Computed values

| Formula | Symmetry | System | Method | Result |
|---|---|---|---|---|
| MgSnO3 | R3c | -2% uniaxial strain along [0001] | GGA-PBE | energy relative to the unstrained cell 2.820 meV/atom; uniaxial stress, positive in tension -3.951 GPa |
| TiSiC2 | P3m1, No. 156 | +1.6% biaxial strain in the (0001) plane | PET-OMAD-S (machine-learned potential) | energy relative to the unstrained cell 6.221 meV/atom; mean in-plane stress, positive in tension 5.157 GPa |